Calculated properties

r²SCAN+rVV10 gives La4Bi3Te (space group I4/mmm) a density of states within about 0.4 eV of the Fermi level of 0.333 states/eV per atom.
DFT-r2SCAN predicts that a Sn-for-Ga substitution (Sn_Ga) in Ti2GaC MAX phase (space group P6_3/mmc, no. 194) (1 out of 8) has a density of states within about 0.4 eV of the Fermi level of 0.337 states/eV per atom.
WC predicts that neutral antisite Sc on the Ru sublattice (Sc_Ru) in Sc3RuAl2 (space group P4/mmm, no. 123) (supercell of 24 atoms) has a density of states within about 0.4 eV of the Fermi level of 0.596 states/eV per atom.
DFT-HSE06 predicts that a neutral Mg-on-Ag antisite in Mg8YAg4 (space group C2/m) (26-atom cell) has a density of states within about 0.4 eV of the Fermi level of 0.426 states/eV per atom.
DFT-r2SCAN gives a neutral Pt vacancy (V_Pt) (next to 4 Ga and 8 Pt) in HfPt6Ga (space group P4/mmm, no. 123) (supercell of 32 atoms) a density of states within about 0.4 eV of the Fermi level of 0.433 states/eV per atom.
DFT (LDA) predicts that NbRuIr2 (space group P4/mmm, no. 123) has a density of states within about 0.4 eV of the Fermi level of 0.698 states/eV per atom.
DFT-r2SCAN predicts that a neutral Rh vacancy (V_Rh) in Sc2Rh6B (space group Fm-3m, no. 225) (supercell of 36 atoms) has a density of states within about 0.4 eV of the Fermi level of 0.729 states/eV per atom.
DFT-PBEsol predicts that a neutral Ag vacancy (V_Ag) (site 3 of 3) in NiAg3In6 (space group P3m1, no. 156) (supercell of 30 atoms) has a density of states within about 0.4 eV of the Fermi level of 0.352 states/eV per atom.
DFT-HSE06 gives CuFeCo4Se8 (space group I-4m2) (remark: not the ground state) a density of states within about 0.4 eV of the Fermi level of 0.203 states/eV per atom, a spin polarisation near the Fermi level of 25.54 % and a largest spin moment on one atom of 3.337 μB.
DFT-r2SCAN predicts that a Re-for-Nb substitution (Re_Nb) in Cr3Si-type Nb3Si (1 out of 24) has a density of states within about 0.4 eV of the Fermi level of 0.947 states/eV per atom.
DFT-HSE06 predicts that a neutral Zn vacancy (V_Zn) in CaZn4Al2 (space group I4/mmm, no. 139) (supercell of 28 atoms) has a density of states within about 0.4 eV of the Fermi level of 0.296 states/eV per atom.
DFT (LDA) predicts that an In-for-Au substitution (In_Au) in YAuBi2 (space group C2/m, no. 12) (1 out of 8) has a density of states within about 0.4 eV of the Fermi level of 0.382 states/eV per atom.
rev-vdW-DF2 gives a Cd-for-Sn substitution (Cd_Sn) (6-fold site) in Nb10Sn7 (space group P-31m, no. 162) (1 out of 14) a density of states within about 0.4 eV of the Fermi level of 0.623 states/eV per atom.
WC predicts that ZrRuSb (space group F-43m) has a density of states within about 0.4 eV of the Fermi level of 1.110 states/eV per atom.
DFT-r2SCAN predicts that MnPd14Au (space group P4/mmm, no. 123) has a density of states within about 0.4 eV of the Fermi level of 1.185 states/eV per atom, a spin polarisation near the Fermi level of -21.24 % and a largest spin moment on one atom of 4.325 μB.
DFT-HSE06 gives CaMg6Y (space group P4/mmm, no. 123) a density of states within about 0.4 eV of the Fermi level of 0.559 states/eV per atom.
DFT-PBEsol predicts that a neutral native Se interstitial (Se_i) in Ca2LaSe3 (space group P-3m1, no. 164) (supercell of 24 atoms) has a density of states within about 0.4 eV of the Fermi level of 0.184 states/eV per atom.
BEEF-vdW predicts that a neutral Cu vacancy in Sr2Cu3Al6 (space group P31m) (33-atom cell) has a density of states within about 0.4 eV of the Fermi level of 0.449 states/eV per atom.
optB88-vdW predicts that a neutral Se vacancy (V_Se) (site 2 of 2) in Pt4SSe2Te5 (space group P3m1, no. 156) (supercell of 36 atoms) has a density of states within about 0.4 eV of the Fermi level of 0.392 states/eV per atom.
DFT-r2SCAN predicts that a neutral Ti-on-Ag antisite in Ti3Ag2 (space group I4/mmm) (25-atom cell) has a density of states within about 0.4 eV of the Fermi level of 1.123 states/eV per atom.
r²SCAN+SOC gives a Mg-for-In substitution (Mg_In) in Pd2InSb (space group P-6m2, no. 187) (1 out of 8) a density of states within about 0.4 eV of the Fermi level of 0.456 states/eV per atom.
optB88-vdW gives ScZrTe (space group P4/nmm, no. 129) a density of states within about 0.4 eV of the Fermi level of 0.740 states/eV per atom.
DFT-PBEsol predicts that a C-for-N substitution (C_N) (next to 2 Hf and 4 Sc) in Sc5Hf3N8 (space group R-3m, no. 166) (1 out of 16) has a density of states within about 0.4 eV of the Fermi level of 0.177 states/eV per atom.
DFT-PBEsol gives NbCoGe (space group Pnma) a density of states within about 0.4 eV of the Fermi level of 0.611 states/eV per atom.
DFT-HSE06 gives a neutral Ni vacancy (V_Ni) (next to 6 Ag and 6 Ni) in Ni7Ag2 (space group P-31m, no. 162) (supercell of 27 atoms) a density of states within about 0.4 eV of the Fermi level of 0.311 states/eV per atom, a spin polarisation near the Fermi level of -45.27 % and a largest spin moment on one atom of 1.111 μB.
DFT-HSE06 gives P substituting for As in La2AsSb (space group R-3m) (1 in 7) (remark: doubtful: the average over energy may be far from the value at the Fermi level itself, and can even change the other way) a density of states within about 0.4 eV of the Fermi level of 0.087 states/eV per atom.
r²SCAN-L predicts that a neutral Ag vacancy (V_Ag) (site 5 of 7) in Ag14SnGe (space group Amm2, no. 38) (supercell of 32 atoms) has a density of states within about 0.4 eV of the Fermi level of 0.302 states/eV per atom.
DFT-HSE06 predicts that V substituting for Ta in TiTaW6 (space group P4/mmm) (1 in 4) has a density of states within about 0.4 eV of the Fermi level of 0.507 states/eV per atom.
DFT-r2SCAN predicts that Ca6Zn5Ga (space group Cmmm, no. 65) has a density of states within about 0.4 eV of the Fermi level of 0.572 states/eV per atom.
DFT-HSE06 gives an In-for-Zr substitution (In_Zr) in WC-type zirconium monotelluride (1 out of 18) a density of states within about 0.4 eV of the Fermi level of 0.201 states/eV per atom.
WC gives a Pb-for-S substitution (Pb_S) (site 1 of 3) in Cu2C3S3 (space group P-1, no. 2) (1 out of 12) a density of states within about 0.4 eV of the Fermi level of 0.186 states/eV per atom.
revTPSS gives Ta2Ru3 (space group I4/mmm, no. 139) a density of states within about 0.4 eV of the Fermi level of 0.674 states/eV per atom.